Calculated properties

ordered ZnS0.5Se0.5 (Pm, no. 6), neutral S vacancy (V(S)) (site 2 of 4), 32-atom supercell, referenced to the pure elements
functional: PBEsol
formation enthalpy: 3.64 eV

Ti6RuFe(100) (I4/mmm, no. 139), film 10.6 angstroms in thickness
functional: N12
remark: doubtful: it includes the strain energy of another functional's geometry
surface formation energy: 2.16 J m-2

ordered Hg0.25Zn0.75S0.75Te0.25 (Cm, no. 8), In-on-Hg substitution (In(Hg)), 1/4 substitution
functional: PBEsol
calculated occupied-unoccupied gap: 0.000 eV

InGaZnO4 (R3m, no. 160), Nb-on-Ga substitution (Nb(Ga)), 1/4 substitution
functional: GAM
remark: doubtful
net magnetic moment of the simulation cell (spin only): 0.306 Bohr magnetons
largest on-site spin moment: 0.266 Bohr magnetons